Simulation summary

first transition state in the aqueous cleavage of the Si-C bond of Si(OH)3-CH2Cl (a cluster model of a low-k film, as made or after a plasma) by water, 3 further explicit waters, in pure water, associative path; at this point: Si-O forms by ωB97M-V/SMD//B3LYP-D4 => Si-C Wiberg bond order (bond to the leaving group) 0.74, charge of the central Si in Knizia's intrinsic atomic orbital scheme 1.80 e, intrinsic atomic orbital (IAO) charge of the departing carbon -0.69 e, Wiberg bond index of the forming Si–O bond 0.20